- Pr3Al4AmO12 (C2): r2SCAN nearest-neighbour bond length d(Al–O) 1.89 Å, nearest-neighbour bond length d(Am–O) 2.40 Å, nearest-neighbour bond length d(Pr–O) 2.42 Å